First-principles data

* tetragonal CuZrMg$_{2}$ (P4/nmm): r²SCAN shear modulus G 42 GPa, tensile modulus 101 GPa
* SrAs2O6 (P-31m): r²SCAN volume 12.5 Å³/atom
* cubic GeSi$_{7}$ (P$\bar{4}$3m): G₀W₀@r2SCAN (with r2SCAN's spin-orbit coupling added) smallest direct bandgap in single-shot GW (G₀W₀) with spin–orbit effects 1.09 eV, computed direct QP gap minus fundamental QP gap (G_0W_0, SOC included) 0.00 eV
* orthorhombic NiSc$_{3}$Si$_{2}$ (Pnma): r²SCAN computed electronic band gap 0.00 eV